Computed values

A C atom (bonded to 3 H and N; C-N 1.45 Å; one of 6 alike) of intact adsorbed Sn(NMe2)4 on pristine GaAs(110) (surface coverage 0.74 nm⁻²) was studied in r2SCAN ΔSCF on r2SCAN+rVV10 geometries (remark: not checked against measurements; partly dissociated, with a bond stretched by over 18%), where its shift in C 1s binding energy from that of C bonded to 3 H and N in tetrakis(dimethylamido)tin(IV) vapour equals -0.14 eV, its initial-state contribution to the C 1s core-level shift relative to C bonded to 3 H and N in gas-phase Sn(NMe2)4 equals 1.02 eV and its screening contribution to the C 1s binding-energy shift relative to C bonded to 3 H and N in tetrakis(dimethylamido)tin vapour equals -1.16 eV. Within r2SCAN ΔSCF on r2SCAN+rVV10 geometries, a C atom (in C12H14Y; bonded to 3 C and Y; one of 2 alike) of the adsorbed product of the step O-H* + Y(MeCp)3 → O-Y(MeCp)2* + MeCpH on (101) face of alpha-cristobalite SiO2 carrying 4.9 hydroxyls per square nanometre as single silanols (surface coverage 0.61 nm⁻²) (remark: not checked against measurements; the product may have lower forms) is found to have a core-level C 1s binding-energy shift (relative to C bonded to 3 C and Y in gaseous Y(MeCp)3) of -0.27 eV, an initial-state part of the C 1s shift (relative to C bonded to 3 C and Y in gaseous Y(MeCp)3) of 0.19 eV and a final-state (screening) part of the C 1s shift (relative to C bonded to 3 C and Y in gaseous Y(MeCp)3) of -0.46 eV. Within r2SCAN ΔSCF on r2SCAN+rVV10 geometries, a C atom (in C12H29N3Ta; bonded to 3 H and C; C-C 1.53 Å) of reacted Ta(NtBu)(NEt2)3 (split into C12H29N3Ta (on O and Zr) and C4H10N (on Zr)) on ZrO2(-111) (monoclinic, clean surface) (surface coverage 0.56 nm⁻²) (remark: not checked against measurements; other products may be lower) is found to have a core-level C 1s binding-energy shift (relative to C bonded to 3 H and C in gaseous Ta(NtBu)(NEt2)3, C-C 1.53 Å) of -0.11 eV, an initial-state part of the C 1s shift (relative to C bonded to 3 H and C in gaseous Ta(NtBu)(NEt2)3, C-C 1.53 Å) of 0.79 eV and a final-state (screening) part of the C 1s shift (relative to C bonded to 3 H and C in gaseous Ta(NtBu)(NEt2)3, C-C 1.53 Å) of -0.90 eV. Within PBEsol ΔSCF on r2SCAN+rVV10 geometries, a C atom (bonded to 3 H and C; C-C 1.51 Å; one of 3 alike) of intact adsorbed Si(OEt)4 on fluorinated m-HfO2(-111) slab with 18.3 F atoms per nm² of surface (surface coverage 0.76 nm⁻²) (remark: not checked against measurements; the surface is metastable, as it has a lower form; a bond of the surface opens) is found to have a core-level C 1s binding-energy shift relative to C bonded to 3 H and C in gaseous Si(OEt)4 of 1.44 eV. Within r2SCAN ΔSCF on r2SCAN+rVV10 geometries, a C atom (in C14H17Ru; bonded to H, 2 C and Ru, and to Ru of the surface) of the adsorbed product of the step Ru(EtCp)2 → C14H17Ru* + H* (Ru(EtCp)2 dissociates at a C-H bond of an ethyl's CH3) on (0001) face of ruthenium with 25% of its hcp hollows filled by oxygen in a 2×2 superstructure (surface coverage 0.99 nm⁻²) (remark: not checked against measurements; the product may have lower forms) is found to have a core-level C 1s binding-energy shift (relative to C bonded to H, 2 C and Ru in gaseous Ru(EtCp)2, the lower in binding energy of 2 such, after adding the adsorbate-free surface's work function) of -0.13 eV, an initial-state part of the C 1s shift (relative to C bonded to H, 2 C and Ru in gaseous Ru(EtCp)2, the lower in binding energy of 2 such, after adding the adsorbate-free surface's work function) of 1.81 eV and a final-state (screening) part of the C 1s shift (relative to C bonded to H, 2 C and Ru in gaseous Ru(EtCp)2, the lower in binding energy of 2 such, after adding the adsorbate-free surface's work function) of -1.94 eV. Within r2SCAN ΔSCF on r2SCAN+rVV10 geometries, a C atom (in CH3Ga; bonded to 3 H and Ga) of the adsorbed product of the step O-H* + O-GaMe2* → (O)2GaMe* + CH4 (earlier: GaMe3 binds at O-H and loses Me as CH4) on hydroxylated wurtzite ZnO(0001) (5.6 bridging OH/nm²) (surface coverage 0.92 nm⁻²) (remark: not checked against measurements; the slab has an unscreened polarization field; the product may have lower forms) is found to have a C 1s core-level shift relative to C bonded to 3 H and Ga in gas-phase GaMe3 of -2.26 eV, an initial-state C 1s CLS vs. C bonded to 3 H and Ga in gas-phase GaMe3 of -1.16 eV and a C 1s core-level shift, final-state (screening) term, referenced to C bound to 3 H and Ga in gaseous Ga(CH3)3 of -1.10 eV. Within PBEsol ΔSCF on r2SCAN+rVV10 geometries, a C atom (in C8H20N2Si; bonded to 3 H and C; one of 6 alike) of reacted SiH2(NHtBu)2 (split into C8H20N2Si (on Ir) and 2 × H (on Ir)) on adsorbate-free Ir(111) (surface coverage 0.63 nm⁻²) (remark: not checked against measurements; other products may be lower; the hole is probably overscreened in this small cell; a charge-transfer final state, so the main line may lie higher) is found to have a core-level C 1s binding-energy shift (relative to C bonded to 3 H and C in gaseous SiH2(NHtBu)2, after adding the adsorbate-free surface's work function) of 0.16 eV. Within PBEsol ΔSCF on r2SCAN+rVV10 geometries, a C atom (in C2H3O; bonded to O and C, and to O of the surface) of reacted acetic acid (split into C2H3O (on O and Pt) and OH (on Pt)) on Pt(111)-(2×2) with 0.25 ML of O in fcc sites (surface coverage 0.94 nm⁻²) (remark: not checked against measurements; other products may be lower) is found to have a C 1s binding energy shift with respect to C bound to 2 O and another C in gaseous AcOH (adsorbate-free surface's work function added) of -2.40 eV. Within r2SCAN ΔSCF on r2SCAN+rVV10 geometries, a C atom (bonded to 3 H and N; one of 8 alike) of intact adsorbed Hf(NMe2)4 on bare hexagonal La2O3(0001) (coverage 0.83 per nm²) (remark: not checked against measurements; a little less sure, as it converged slowly) is found to have a core-level C 1s binding-energy shift relative to C bonded to 3 H and N in gaseous Hf(NMe2)4, a mean over 8 such atoms of -0.84 eV and a ΔBE_final(C 1s) vs. gas-phase TDMAHf, C with 3 H and N neighbours, mean over 8 such atoms of -1.07 eV. Within r2SCAN ΔSCF on r2SCAN+rVV10 geometries, a C atom (in C4H10GaO; bonded to 2 H, O and C) of the adsorbed product of the step O-GaEt2* + N2O → O-GaEt(OEt)* + N2 (earlier: GaEt3 binds at O-H and loses Et as C2H6) on hydroxyl-covered β-Ga2O3(010) slab with 5.8 terminal and 5.8 bridging OH per nm² of surface (surface coverage 0.73 nm⁻²) (remark: not checked against measurements; the product may have lower forms) is found to have a C 1s BE shift from TEGa vapor (reference atom: C bonded to 3 H and C) of 1.01 eV, an initial-state part of the C 1s shift (relative to C bonded to 3 H and C in gaseous GaEt3) of 2.14 eV and a final-state effect on the C 1s BE shift relative to C bonded to 3 H and C in gaseous GaEt3 of -1.13 eV. Within PBEsol ΔSCF on r2SCAN+rVV10 geometries, a C atom (in C5HF6O2, which has no bond to the surface; bonded to O and 2 C; one of 2 alike) of reacted hexafluoroacetylacetone (enol) (split into C5HF6O2 (with no bond to the surface) and H (on N)) on β-Si3N4 (0001) with surface densities of 6.0 nm⁻² for NH2 and 6.0 nm⁻² for NH (surface coverage 0.67 nm⁻²) (remark: not checked against measurements; other products may be lower; less sure, as electrons probably drifted into a level that the hole pulls down) is found to have a core-level C 1s binding-energy shift (relative to C bonded to O and 2 C in gaseous Hhfac, a mean over 2 such atoms) of -3.40 eV. A C atom (in CH3; bonded to 3 H, and to Si of the surface) of reacted AlMe3 (split into C2H6AlBr (with Br from the slab, with no bond to the surface) and CH3 (on Si)) on Br/Si(100)-(2×1) (1 ML, one Br per dimer atom) (surface coverage 0.85 nm⁻²) was studied in HSE06 ΔSCF on r2SCAN+rVV10 geometries (remark: not checked against measurements; other products may be lower), where its C 1s BE shift from the vapor-phase AlMe3 value for C with bonds to 3 H and Al equals -0.40 eV. Within PBEsol ΔSCF on r2SCAN+rVV10 geometries, a C atom (in C2H6N; bonded to 3 H and N; C-N 1.46 Å) of reacted W(NtBu)2(NMe2)2 (split into C10H24N3W (on Al and N) and C2H6N (on Al)) on pristine AlN(10-10) (surface coverage 0.59 nm⁻²) (remark: not checked against measurements; other products may be lower) is found to have a C 1s chemical shift referenced to C bonded to 3 H and N in gaseous bis(tert-butylimido)bis(dimethylamido)tungsten of -1.01 eV. Within PBEsol ΔSCF on r2SCAN+rVV10 geometries, a C atom (bonded to H, 2 C and Ru; one of 2 alike) of intact adsorbed tricarbonyl(1,3-cyclohexadiene)ruthenium on adsorbate-free Cu(111) (surface coverage 1.14 nm⁻²) (remark: not checked against measurements; partly dissociated, with a bond stretched by over 18%; at best metastable, as a reacted form is lower) is found to have a core-level C 1s binding-energy shift (relative to C bonded to H, 2 C and Ru in gaseous Ru(chd)(CO)3, a mean over 2 such atoms, after adding the adsorbate-free surface's work function) of -1.40 eV. Within PBEsol ΔSCF on r2SCAN+rVV10 geometries, a C atom (in C5H4; bonded to H and 2 C, and to Mo of the surface; one of 2 alike) of the adsorbed product of the step C5H5* → C5H4* + H* (earlier: Cp is adsorbed alone) on adsorbate-free Mo(110) (surface coverage 0.89 nm⁻²) (remark: not checked against measurements; the product may have lower forms) is found to have a core-level C 1s binding-energy shift (relative to C bonded to H and 2 C in gaseous CpH, C-C 1.35 to 1.46 Å, after adding the adsorbate-free surface's work function) of -0.95 eV. A C atom (bonded to H and 2 C, and to 2 W of the surface) of intact adsorbed Mo(C6H6)2 on adsorbate-free W(110) (surface coverage 0.88 nm⁻²) was studied in PBEsol ΔSCF on r2SCAN+rVV10 geometries (remark: not checked against measurements; partly dissociated, with a bond stretched by over 18%), where its core-level C 1s binding-energy shift (relative to C bonded to H, 2 C and Mo in gaseous Mo(C6H6)2, after adding the adsorbate-free surface's work function) equals -0.59 eV. A C atom (in C5H7O2; bonded to H and 2 C) of reacted acetylacetone (enol) (split into C5H7O2 (on In) and H (on O)) on fluorinated bixbyite In2O3(111), with 3.4 bridging F per nm² (coverage 0.56 per nm²) was studied in PBEsol ΔSCF on r2SCAN+rVV10 geometries (remark: not checked against measurements; other products may be lower), where its C 1s core-level shift with respect to the C bound to H and 2 C atoms in gaseous Hacac equals -0.62 eV. A C atom (in C6H14O2Ti; bonded to H, O and 2 C; one of 2 alike) of the adsorbed product of the step O-H* + O-Ti(OiPr)3* → (O)2Ti(OiPr)2* + iPrOH (earlier: Ti(OiPr)4 binds at O-H and loses OiPr as iPrOH) on am-InGaZnO4 with a surface OH concentration of 6.9 per nm² (surface coverage 0.86 nm⁻²) was studied in r2SCAN ΔSCF on r2SCAN+rVV10 geometries (remark: not checked against measurements; one small patch, and a learned potential made the glass; the surface is metastable, as it has a lower form; the product may have lower forms), where its core-level C 1s binding-energy shift (relative to C bonded to H, O and 2 C in gaseous Ti(OiPr)4) equals -0.47 eV, its initial-state part of the C 1s shift (relative to C bonded to H, O and 2 C in gaseous Ti(OiPr)4) equals 0.21 eV and its final-state (screening) part of the C 1s shift (relative to C bonded to H, O and 2 C in gaseous Ti(OiPr)4) equals -0.68 eV. A C atom (in CO; bonded to O, and to 3 Rh of the surface) of the adsorbed product of the step Ni(CO)4 → Ni(CO)3* + CO* on adsorbate-free Rh(111) (surface coverage 1.01 nm⁻²) was studied in r2SCAN ΔSCF on r2SCAN+rVV10 geometries (remark: not checked against measurements; the product may have lower forms), where its C 1s CLS with the bare substrate's work function added, vs. gaseous Ni(CO)4 (C site bonded to O and Ni) equals -3.63 eV, its initial-state part of the C 1s shift (relative to C bonded to O and Ni in gaseous Ni(CO)4, after adding the adsorbate-free surface's work function) equals -0.23 eV and its final-state (screening) part of the C 1s shift (relative to C bonded to O and Ni in gaseous Ni(CO)4, after adding the adsorbate-free surface's work function) equals -3.40 eV. Within r2SCAN ΔSCF on r2SCAN+rVV10 geometries, a C atom (bonded to 2 C and S, and to Co of the surface) of intact adsorbed PhSH on adsorbate-free Co(0001) (surface coverage 1.19 nm⁻²) (remark: not checked against measurements; at best metastable, as a reacted form is lower) is found to have a core-level C 1s binding-energy shift (relative to C bonded to 2 C and S in gaseous PhSH, after adding the adsorbate-free surface's work function) of -1.31 eV, an initial-state part of the C 1s shift (relative to C bonded to 2 C and S in gaseous PhSH, after adding the adsorbate-free surface's work function) of 1.68 eV and a final-state (screening) part of the C 1s shift (relative to C bonded to 2 C and S in gaseous PhSH, after adding the adsorbate-free surface's work function) of -2.99 eV. Within PBEsol ΔSCF on r2SCAN+rVV10 geometries, a C atom (in C4H10AlO; bonded to H, O and 2 C) of the adsorbed product of the step AlMe2(OiPr) → AlMe(OiPr)* + Me* on bare Ge(100), with buckled dimers (p(2×2)) (coverage 0.78 per nm²) (remark: not checked against measurements; the product may have lower forms; less sure, as electrons probably drifted into a level that the hole pulls down) is found to have an EB(C 1s) − EB(C 1s of C bonded to H, O and 2 C in gaseous AlMe2(OiPr)) of -0.27 eV. Within HSE06 ΔSCF on r2SCAN+rVV10 geometries, a C atom (in C16H41HfN4; bonded to 2 H, N and C; C-N 1.47 Å, C-C 1.53 Å) of reacted Hf(NEt2)4 (turned into C16H41HfN4 (with H from the slab, on O)) on amorphous Al2O3 with 7.2 OH per nm² (coverage 0.45 per nm²) (remark: not checked against measurements; one small patch, and a learned potential made the glass; the surface is metastable, as it has a lower form; other products may be lower) is found to have a core-level C 1s binding-energy shift (relative to C bonded to 2 H, N and C in gaseous Hf(NEt2)4, a mean over 8 such atoms) of -0.60 eV.